First-principles data

NbNi3Zn2 (P4/mmm, No. 123)
functional: DFT (r2SCAN)
spectral width of the hyperbolic regime: 0.00 eV
mean ε2 over 800–2500 nm (interband only, no Drude term): 43

Hf4C2Te (R-3m, No. 166)
functional: DFT (r2SCAN)
spectral width of the hyperbolic regime: 0.05 eV
mean ε2 over 800–2500 nm (interband only, no Drude term): 28

TaNb5Rh2 (P-4m2)
functional: DFT (r2SCAN)
spectral width of the hyperbolic regime: 0.00 eV
mean ε2 over 800–2500 nm (interband only, no Drude term): 67

CaLaPd4Al2 (P-6m2, No. 187)
functional: DFT (r2SCAN)
spectral width of the hyperbolic regime: 0.00 eV
mean ε2 over 800–2500 nm (interband only, no Drude term): 32